{"compound": "orthorhombic lanthanum cuprate", "system": "Te at the Cu position (Te(Cu)), 1 out of 4", "method": "r2SCAN+SOC", "density of states within about 0.4 eV of the Fermi level [states/eV per atom]": 0.111}
{"compound": "tetragonal BaScSi(100) slab", "space_group": "P4/nmm", "system": "d_slab = 11.9 Å", "method": "LDA", "work function [eV]": 3.0}